{"formula": "V4WRu", "sg": "P4/mmm, #123", "xc": "PET-OMat-S (machine-learned potential)", "remark": "without LO-TO splitting", "highest optical phonon frequency at Γ [1/cm]": 326}
{"formula": "CoPt2Al4", "sg": "R-3m, #166", "xc": "DFT (PBEsol)", "remark": "without LO-TO splitting", "highest optical phonon frequency at Γ [1/cm]": 347}
{"formula": "Ti3AuAl2", "sg": "Cmmm, #65", "xc": "DFT (PBEsol)", "remark": "without LO-TO splitting", "highest optical phonon frequency at Γ [1/cm]": 328}
{"formula": "Pt4Ag5", "sg": "I4/mmm, #139", "xc": "DFT (PBEsol)", "remark": "without LO-TO splitting", "highest optical phonon frequency at Γ [1/cm]": 177}
{"formula": "MnRh6Al5", "sg": "Cmmm, #65", "xc": "MACE-MPA-0 (machine-learned potential)", "remark": "without LO-TO splitting", "highest optical phonon frequency at Γ [1/cm]": 357}
{"formula": "HfAuAl", "sg": "P-6m2", "xc": "DFT (PBEsol)", "remark": "without LO-TO splitting", "highest optical phonon frequency at Γ [1/cm]": 336}
{"formula": "ordered Hf0.5Zr0.5N", "sg": "P-6m2, #187", "xc": "DFT (PBEsol)", "remark": "without LO-TO splitting", "highest optical phonon frequency at Γ [1/cm]": 656}
{"formula": "TiSn4S8Se2", "sg": "C2/m, #12", "xc": "PET-OMAD-S+D3(BJ) (machine-learned potential)", "remark": "without LO-TO splitting", "highest optical phonon frequency at Γ [1/cm]": 331}
{"formula": "wolframite-type FeVO4", "sg": "P2/c", "xc": "PET-OMat-S (machine-learned potential)", "remark": "not the ground state; without LO-TO splitting", "highest optical phonon frequency at Γ [1/cm]": 768}
{"formula": "Ca2MgSe3", "sg": "Immm, #71", "xc": "PET-OMat-S+D3(BJ) (machine-learned potential)", "remark": "without LO-TO splitting", "highest optical phonon frequency at Γ [1/cm]": 237}
{"formula": "Pt7Ag6", "sg": "R-3m, #166", "xc": "PET-OMat-S (machine-learned potential)", "remark": "without LO-TO splitting", "highest optical phonon frequency at Γ [1/cm]": 228}
{"formula": "TaTi2Si3", "sg": "P2/m, #10", "xc": "DFT (PBEsol)", "remark": "without LO-TO splitting", "highest optical phonon frequency at Γ [1/cm]": 378}
{"formula": "SrNi2Si2N", "sg": "I4/mmm, #139", "xc": "PET-OMat-S (machine-learned potential)", "remark": "without LO-TO splitting", "highest optical phonon frequency at Γ [1/cm]": 939}
{"formula": "Ag5Cu4", "sg": "Fmmm, #69", "xc": "MEAM (force field)", "remark": "without LO-TO splitting", "highest optical phonon frequency at Γ [1/cm]": 222}
{"formula": "ZnBi2F12", "sg": "P-1, #2", "xc": "SevenNet-0+D3(BJ) (machine-learned potential)", "remark": "without LO-TO splitting", "highest optical phonon frequency at Γ [1/cm]": 532}
{"formula": "SrCuMnSe3", "sg": "P2_1/m, #11", "xc": "DFT (PBEsol)", "remark": "without LO-TO splitting", "highest optical phonon frequency at Γ [1/cm]": 237}